Within a tunnelling model on r2SCAN (our DFT code, unrelaxed), the arsenic dopant replacing silicon at site 1 of atomic plane 1 (coordinated by 4 Si) at the interface between silicon and amorphous Ti0.33Si0.67, sample 2 is found to have a log₁₀ of the contact resistance-area product in Ω·cm² of -9.31.
Se migration along Si²⁺-O-Si⁴⁺ at the Si(001)/SiO2 interface (model B, across site 21, Si-O-Si angle 150°) was studied in PET-MAD (a learned potential), where its energy change ΔE of the diffusion jump equals 0.438 eV and its E_m equals 0.888 eV.
Within PET-MAD (a learned potential), a (10-13) GB in Ru (configuration 2) with one S atom at interstitial site 1 and another replacing Ru at the expanded site is found to have a segregation energy per point defect of -0.571 eV, a γ_GB of 0.0956 J m-2 and an excess volume V_ex of 1.10 Å.
the selenium dopant replacing silicon at site 1 of atomic plane 1 (coordinated by 4 Si) at the interface between silicon and amorphous Pt0.50Si0.50, sample 1 was studied in HSE06 + spin-orbit coupling, where its impurity segregation energy from the bulk equals -1.68 eV and its electron barrier height shift equals -0.558 eV.
a Σ5(210) grain boundary in cobalt with boron segregated to interstitial site 1 was studied in r2SCAN meta-GGA, where its segregation energy per point defect equals -2.22 eV, its γ_GB equals -1.15 J m-2, its excess volume V_ex equals 0.422 Å and its area-specific resistance equals 0.6182 fΩ m².
a Σ3(112) grain boundary in Mo with B for its tight atom was studied in PET-MAD (a learned potential), where its segregation energy per point defect equals -1.35 eV, its γ_GB equals -1.19 J m-2 and its excess volume V_ex equals 0.506 Å.
Within r2SCAN (CP2K, on a learned potential's structure), a Σ19(116) grain boundary in Cu with C at interstitial site 1 and substitutional C at the loose site is found to have an area-specific resistance of 0.3863 fΩ m².
a Σ3 twist (110) grain boundary in Cu with S for its roomy atom was studied in r2SCAN (our DFT code, on a learned potential's structure, mesh ang: 32), where its segregation energy per point defect equals -0.584 eV.